monoclinic hafnia (#14), O-site Br, charge +2, spin 1/2, on the O site with 3 Hf at a mean 2.08 Å, about C1 symmetry, nucleus: O with 3 Hf at 2.04 to 2.15 Å, 2.64 Å from the atom with the most spin / PBEsol on HSE06 geometries (remark: this charge is never the stable one) / a_iso(¹⁷O) -5.75 MHz / A_dip(¹⁷O) (A∥ = A_iso + 2A_dip) -7.31 MHz / ¹⁷O NQCC -0.73 MHz / atomic spin population (Voronoi partitioning) 0.046 electrons